DFT results

We ran r2SCAN meta-GGA on Al2Ni3Ca [P6/mmm, no. 191] and found that its B0 is 116 GPa. When a (11-1) slab of LaYO4 [P2_1/m, no. 11] is calculated with r2SCAN meta-GGA, the ionization potential is 5.25 eV. We ran an optimally tuned hybrid (PBE-based, with a spin-orbit correction) on cubic La2O3 [Ia-3] and found that its min. direct gap minus Eg (optimally tuned hybrid DFT) is 0.12 eV. We ran r2SCAN meta-GGA on Sn3Ti7O20 [Cmmm, no. 65] and found that its formation enthalpy is -2.86 eV atom⁻¹. When V3Mn2O8 [P4_332, no. 212] is calculated with r2SCAN+U (remark: the magnetic order is undecided), the largest atom-resolved magnetic moment is 4.00 μ_B, the μ0M is 1.00 T and the magnetic energy difference ΔE = E_other − EFM (lowest-energy other order) is 0.0 meV per magnetic atom. We ran r2SCAN with independent particles and HSE06's gap, at long wavelengths on ScSbTe3 [R3m] and found that its independent-particle birefringence Δn in the long-wavelength limit is 0.239 and its static refractive index in the independent-particle approximation is 4.53. When the (110) surface of HoCoSi2 [Cmcm] (no spin) is calculated with r2SCAN meta-GGA, the vacuum work function is 3.36 eV. We ran r2SCAN meta-GGA on ThO [Fm-3m, no. 225] and found that its calculated band-gap energy is 0.00 eV.